RPBE predicts that cubic NiO(001) surface (4.2-Å-thick slab) (remark: not the ground state) has a density of electronic states g(E) within roughly 0.2 eV on either side of the Fermi level of 0.347 states/eV per atom, a spin polarization near the Fermi level of -18.83 % and a maximum spin magnetic moment on a single atom of 1.487 μ_B. DFT (PBEsol) gives monoclinic Fe4Ni (space group #12) a density of electronic states g(E) within roughly 0.2 eV on either side of the Fermi level of 1.132 states/eV per atom, a spin polarization near the Fermi level of -12.81 % and a maximum spin magnetic moment on a single atom of 2.354 μ_B. DFT (PBEsol) predicts that the (11-20) surface of theta-TaN (space group P-6m2) (5.9 Å film) has a density of electronic states g(E) within roughly 0.2 eV on either side of the Fermi level of 0.561 states/eV per atom. DFT (r2SCAN) gives the (100) surface of VCoNiSi6 (space group I4mm) (5.4 Å film) (remark: doubtful: the cell's symmetry or starting geometry may have kept it from a lower structure) a density of electronic states g(E) within roughly 0.2 eV on either side of the Fermi level of 0.557 states/eV per atom. LDA (VWN) predicts that tetragonal Lu2Pd2In(100) surface (space group #127) (11.3-Å-thick slab) (remark: doubtful) has a density of electronic states g(E) within roughly 0.2 eV on either side of the Fermi level of 0.552 states/eV per atom. rev-vdW-DF2 gives fcc Ag(111) surface (14.0-Å-thick slab) a density of electronic states g(E) within roughly 0.2 eV on either side of the Fermi level of 0.279 states/eV per atom. revPBE predicts that orthorhombic CuSn4(110) surface (space group #68) (5.6-Å-thick slab) has a density of electronic states g(E) within roughly 0.2 eV on either side of the Fermi level of 0.394 states/eV per atom. DFT (PBE) gives orthorhombic TaNb2CN2 (space group #44) a density of electronic states g(E) within roughly 0.2 eV on either side of the Fermi level of 0.364 states/eV per atom.